Computed values

According to r²SCAN+rVV10, Ag3CuIn4Te8 (P-4) (at 300 K) has a single-grain lattice thermal conductivity κ_l (a axis, 100 nm grain) of 1.0 W/mK, a grain-interior phonon thermal conductivity parallel to b at 100 nm grain size of 1.0 W/mK and a single-grain lattice thermal conductivity κ_l (c axis, 100 nm grain) of 0.86 W/mK.

According to r²SCAN+U, TaFeO4 (P2/c, No. 13) (at 300 K) has a single-grain lattice thermal conductivity κ_l (a axis, 100 nm grain) of 6.2 W/mK, a grain-interior phonon thermal conductivity parallel to b at 100 nm grain size of 4.1 W/mK and a single-grain lattice thermal conductivity κ_l (c axis, 100 nm grain) of 7.4 W/mK.

At the DFT (r2SCAN) level, Pt2Ba5O9 (P321, No. 150) (at 300 K) shows a single-grain lattice thermal conductivity κ_l (a axis, 100 nm grain) of 1.1 W/mK, a grain-interior phonon thermal conductivity parallel to b at 100 nm grain size of 1.1 W/mK and a single-grain lattice thermal conductivity κ_l (c axis, 100 nm grain) of 1.9 W/mK.

At the DFT (r2SCAN) level, ordered In0.5Al0.5F3 (R-3, No. 148) (at 300 K) shows a single-grain lattice thermal conductivity κ_l (a axis, 100 nm grain) of 3.8 W/mK, a grain-interior phonon thermal conductivity parallel to b at 100 nm grain size of 3.8 W/mK and a single-grain lattice thermal conductivity κ_l (c axis, 100 nm grain) of 5.1 W/mK.

According to DFT (r2SCAN), V2ZnBaO7 (P21/c, No. 14) (at 300 K) has a single-grain lattice thermal conductivity κ_l (a axis, 100 nm grain) of 1.1 W/mK, a grain-interior phonon thermal conductivity parallel to b at 100 nm grain size of 0.71 W/mK and a single-grain lattice thermal conductivity κ_l (c axis, 100 nm grain) of 0.81 W/mK.

At the r²SCAN+U level, Cr2CuO4 (I41/amd, No. 141) (at 600 K) shows a single-grain lattice thermal conductivity κ_l (a axis, 100 nm grain) of 2.8 W/mK, a grain-interior phonon thermal conductivity parallel to b at 100 nm grain size of 2.8 W/mK and a single-grain lattice thermal conductivity κ_l (c axis, 100 nm grain) of 2.4 W/mK.

According to DFT (r2SCAN), Ca2MgB2O6 (C2/m, No. 12) (at 600 K) has a single-grain lattice thermal conductivity κ_l (a axis, 100 nm grain) of 2.2 W/mK, a grain-interior phonon thermal conductivity parallel to b at 100 nm grain size of 2.4 W/mK and a single-grain lattice thermal conductivity κ_l (c axis, 100 nm grain) of 1.9 W/mK.

At the DFT (r2SCAN) level, CaMgSn (P-62m) (at 300 K) shows a single-grain lattice thermal conductivity κ_l (a axis, 100 nm grain) of 2.0 W/mK, a grain-interior phonon thermal conductivity parallel to b at 100 nm grain size of 2.0 W/mK and a single-grain lattice thermal conductivity κ_l (c axis, 100 nm grain) of 2.4 W/mK.

At the DFT (r2SCAN) level, Ga2Cu2SeS3 (C2, No. 5) (at 600 K) shows a single-grain lattice thermal conductivity κ_l (a axis, 100 nm grain) of 2.3 W/mK, a grain-interior phonon thermal conductivity parallel to b at 100 nm grain size of 2.0 W/mK and a single-grain lattice thermal conductivity κ_l (c axis, 100 nm grain) of 2.2 W/mK.

According to DFT (r2SCAN), PbAs2O4 (P21/c, No. 14) (at 600 K) has a single-grain lattice thermal conductivity κ_l (a axis, 100 nm grain) of 0.68 W/mK, a grain-interior phonon thermal conductivity parallel to b at 100 nm grain size of 0.63 W/mK and a single-grain lattice thermal conductivity κ_l (c axis, 100 nm grain) of 0.63 W/mK.

According to r²SCAN+rVV10, Ca4Te2SeS (P2/m, No. 10) (at 300 K) has a single-grain lattice thermal conductivity κ_l (a axis, 100 nm grain) of 3.1 W/mK, a grain-interior phonon thermal conductivity parallel to b at 100 nm grain size of 3.4 W/mK and a single-grain lattice thermal conductivity κ_l (c axis, 100 nm grain) of 3.0 W/mK.

According to r²SCAN+U, GaMnCaSrO5 (C2, No. 5) (at 300 K) has a single-grain lattice thermal conductivity κ_l (a axis, 100 nm grain) of 2.4 W/mK, a grain-interior phonon thermal conductivity parallel to b at 100 nm grain size of 3.0 W/mK and a single-grain lattice thermal conductivity κ_l (c axis, 100 nm grain) of 2.7 W/mK.

At the r²SCAN+rVV10 level, EuI2 (P21/c) (at 300 K) shows a single-grain lattice thermal conductivity κ_l (a axis, 100 nm grain) of 0.46 W/mK, a grain-interior phonon thermal conductivity parallel to b at 100 nm grain size of 0.71 W/mK and a single-grain lattice thermal conductivity κ_l (c axis, 100 nm grain) of 0.52 W/mK.

At the DFT (r2SCAN) level, monoclinic CaSi2O5 (at 300 K) shows a single-grain lattice thermal conductivity κ_l (a axis, 100 nm grain) of 7.0 W/mK, a grain-interior phonon thermal conductivity parallel to b at 100 nm grain size of 7.2 W/mK and a single-grain lattice thermal conductivity κ_l (c axis, 100 nm grain) of 7.7 W/mK.

At the r²SCAN+rVV10 level, In2Ba4Te2Se5 (P4/mbm, No. 127) (at 600 K) shows a single-grain lattice thermal conductivity κ_l (a axis, 100 nm grain) of 0.49 W/mK, a grain-interior phonon thermal conductivity parallel to b at 100 nm grain size of 0.49 W/mK and a single-grain lattice thermal conductivity κ_l (c axis, 100 nm grain) of 0.48 W/mK.

At the DFT (r2SCAN) level, VMnCuS4 (Imma, No. 74) (at 600 K) (remark: metallic, and in good metals electrons carry most of the heat; the lattice part leaves out scattering by electrons, so may be too high) shows a single-grain lattice thermal conductivity κ_l (a axis, 100 nm grain) of 1.9 W/mK, a grain-interior phonon thermal conductivity parallel to b at 100 nm grain size of 2.1 W/mK and a single-grain lattice thermal conductivity κ_l (c axis, 100 nm grain) of 2.2 W/mK.

At the DFT (r2SCAN) level, CuTb3SiS7 (P63, No. 173) (at 600 K) shows a single-grain lattice thermal conductivity κ_l (a axis, 100 nm grain) of 0.88 W/mK, a grain-interior phonon thermal conductivity parallel to b at 100 nm grain size of 0.88 W/mK and a single-grain lattice thermal conductivity κ_l (c axis, 100 nm grain) of 1.1 W/mK.

At the DFT (r2SCAN) level, CrCuSrS3 (Cmcm, No. 63) (at 600 K) shows a single-grain lattice thermal conductivity κ_l (a axis, 100 nm grain) of 2.4 W/mK, a grain-interior phonon thermal conductivity parallel to b at 100 nm grain size of 1.1 W/mK and a single-grain lattice thermal conductivity κ_l (c axis, 100 nm grain) of 1.2 W/mK.

At the DFT (r2SCAN) level, AgAuS4 (P2/c) (at 300 K) shows a single-grain lattice thermal conductivity κ_l (a axis, 100 nm grain) of 1.4 W/mK, a grain-interior phonon thermal conductivity parallel to b at 100 nm grain size of 0.64 W/mK and a single-grain lattice thermal conductivity κ_l (c axis, 100 nm grain) of 2.1 W/mK.

According to DFT (r2SCAN), perovskite-type CdGeO3 (at 600 K) has a single-grain lattice thermal conductivity κ_l (a axis, 100 nm grain) of 3.0 W/mK, a grain-interior phonon thermal conductivity parallel to b at 100 nm grain size of 3.1 W/mK and a single-grain lattice thermal conductivity κ_l (c axis, 100 nm grain) of 3.0 W/mK.

At the DFT (r2SCAN) level, HgCu2SiSeS3 (Cm, No. 8) (at 300 K) shows a single-grain lattice thermal conductivity κ_l (a axis, 100 nm grain) of 1.0 W/mK, a grain-interior phonon thermal conductivity parallel to b at 100 nm grain size of 0.93 W/mK and a single-grain lattice thermal conductivity κ_l (c axis, 100 nm grain) of 0.78 W/mK.

At the DFT (r2SCAN) level, RhCu2F6 (Pnnm, No. 58) (at 300 K) shows a single-grain lattice thermal conductivity κ_l (a axis, 100 nm grain) of 1.2 W/mK, a grain-interior phonon thermal conductivity parallel to b at 100 nm grain size of 2.1 W/mK and a single-grain lattice thermal conductivity κ_l (c axis, 100 nm grain) of 2.5 W/mK.

According to DFT (r2SCAN), CrKSe2 (R-3m, No. 166) (at 600 K) has a single-grain lattice thermal conductivity κ_l (a axis, 100 nm grain) of 3.2 W/mK, a grain-interior phonon thermal conductivity parallel to b at 100 nm grain size of 3.2 W/mK and a single-grain lattice thermal conductivity κ_l (c axis, 100 nm grain) of 1.7 W/mK.

At the r²SCAN+U level, CrMn3La3SrO12 (R3, No. 146) (at 600 K) shows a single-grain lattice thermal conductivity κ_l (a axis, 100 nm grain) of 1.5 W/mK, a grain-interior phonon thermal conductivity parallel to b at 100 nm grain size of 1.5 W/mK and a single-grain lattice thermal conductivity κ_l (c axis, 100 nm grain) of 1.5 W/mK.